r²SCAN+rVV10 predicts that trigonal Th₂PCl₂ (P3̄m1) has a nearest neighbours (Th–P) of 2.81 Å and a nearest neighbours (Th–Cl) of 2.94 Å.
r2SCAN predicts that Rb2BeH4 (Pnma) has a nearest neighbours (Be–H) of 1.46 Å and a nearest neighbours (Rb–H) of 2.86 Å.
r²SCAN+rVV10 predicts that monoclinic C₆H₁₂MnN₈O₂ (C2/c) has a nearest neighbours (O–H) of 0.98 Å, a nearest neighbours (C–H) of 1.09 Å, a nearest neighbours (N–N) of 1.17 Å, a nearest neighbours (C–N) of 1.33 Å and a nearest neighbours (Mn–O) of 2.12 Å.
r2SCAN predicts that Mn2Pd5Sn (Pbam) has a nearest neighbours (Mn–Pd) of 2.68 Å and a nearest neighbours (Pd–Sn) of 2.68 Å.
r2SCAN predicts that tetragonal V₂PtGa (P4/mmm) has a nearest neighbours (Pt–Ga) of 2.63 Å and a nearest neighbours (V–V) of 2.63 Å.
r²SCAN+rVV10 gives monoclinic C₈H₁₂FeKN₈ (C2/c) a nearest neighbours (N–H) of 1.02 Å, a nearest neighbours (C–H) of 1.09 Å, a nearest neighbours (C–N) of 1.16 Å, a nearest neighbours (Fe–C) of 1.91 Å and a nearest neighbours (K–N) of 2.82 Å.
r2SCAN predicts that cubic Ca₃Ir₄Ga₄ (I4̄3m) has a nearest neighbours (Ir–Ga) of 2.37 Å and a nearest neighbours (Ca–Ga) of 3.13 Å.
r²SCAN+U gives tetragonal BaSr₂Cu₃O₆ (P4/mmm) a nearest neighbours (Cu–O) of 1.77 Å, a nearest neighbours (Sr–O) of 2.61 Å and a nearest neighbours (Ba–O) of 2.74 Å.
r²SCAN+rVV10 predicts that C21H16ClNO (P-1) has a nearest neighbours (H–N) of 1.03 Å, a nearest neighbours (C–H) of 1.08 Å, a nearest neighbours (C–O) of 1.25 Å, a nearest neighbours (C–N) of 1.35 Å, a nearest neighbours (C–C) of 1.38 Å and a nearest neighbours (C–Cl) of 1.73 Å.
r2SCAN gives hexagonal CaZn₂Al₃ (P6/mmm) a nearest neighbours (Zn–Al) of 2.63 Å and a nearest neighbours (Ca–Zn) of 3.21 Å.
r²SCAN+rVV10 predicts that C15H13IN2OS (P-1) has a nearest neighbours (H–N) of 1.02 Å, a nearest neighbours (C–H) of 1.08 Å, a nearest neighbours (C–O) of 1.23 Å, a nearest neighbours (C–N) of 1.34 Å, a nearest neighbours (C–C) of 1.38 Å and a nearest neighbours (C–S) of 1.67 Å.
r²SCAN+U predicts that tetragonal Sr₃CrSbO₇ (I4mm) has a nearest neighbours (Sb–O) of 1.91 Å, a nearest neighbours (Cr–O) of 1.95 Å and a nearest neighbours (Sr–O) of 2.32 Å.
r2SCAN predicts that monoclinic TlCu₂ZrF₈ (C2/m) has a nearest neighbours (Cu–F) of 1.95 Å, a nearest neighbours (Zr–F) of 2.01 Å and a nearest neighbours (Tl–F) of 2.84 Å.
r²SCAN+rVV10 predicts that monoclinic RbSnPS₄ (P2₁/m) has a nearest neighbours (P–S) of 2.02 Å, a nearest neighbours (Sn–S) of 2.70 Å and a nearest neighbours (Rb–S) of 3.32 Å.
r2SCAN gives Ra2EuB6O12 (R-3) a nearest neighbours (B–O) of 1.32 Å, a nearest neighbours (Eu–O) of 2.50 Å and a nearest neighbours (Ra–O) of 2.88 Å.
r²SCAN+rVV10 gives triclinic C₁₃H₈BrN₃O (P1̄) a nearest neighbours (H–N) of 1.03 Å, a nearest neighbours (C–H) of 1.08 Å, a nearest neighbours (C–C) of 1.21 Å, a nearest neighbours (C–O) of 1.22 Å, a nearest neighbours (C–N) of 1.33 Å and a nearest neighbours (C–Br) of 1.79 Å.